DFT results

sodium actinium telluride (NaAcTe<sub>2</sub>) (No. 166) / r2SCAN+rVV10 / mean atomic volume: 36.3 Å³/atom
Lu2Be2SiO7 (P-421m) / r²SCAN / mean atomic volume: 10.2 Å³/atom
Ca2Hf3C3O2 (I4/mmm) / r²SCAN / mean atomic volume: 13.0 Å³/atom
K6LiAl3Ge2O12 (P1) / r²SCAN / mean atomic volume: 14.6 Å³/atom
PrRb<sub>2</sub>Te<sub>2</sub>Br (No. 164) / r2SCAN+rVV10 / mean atomic volume: 39.6 Å³/atom
barium pyroborate (No. 60) / r²SCAN / mean atomic volume: 13.8 Å³/atom
rhenium nitride (Re<sub>2</sub>N<sub>3</sub>) (No. 63) / r²SCAN / mean atomic volume: 10.7 Å³/atom
BiSb<sub>2</sub>I<sub>9</sub>Br<sub>6</sub>Cl<sub>18</sub> (No. 2) / rev-vdW-DF2 / mean atomic volume: 32.5 Å³/atom
TaNb<sub>2</sub>Re<sub>3</sub> intermetallic (No. 6) / r²SCAN / mean atomic volume: 16.5 Å³/atom
tantalum niobium boride (TaNb<sub>2</sub>B<sub>6</sub>) (No. 191) / r²SCAN / mean atomic volume: 9.2 Å³/atom
Sc<sub>3</sub>B<sub>4</sub>Cl (No. 187) / r²SCAN / mean atomic volume: 11.9 Å³/atom
NbIrTi<sub>6</sub>Hf<sub>16</sub>O<sub>48</sub> (No. 65) / r2SCANh / mean atomic volume: 11.8 Å³/atom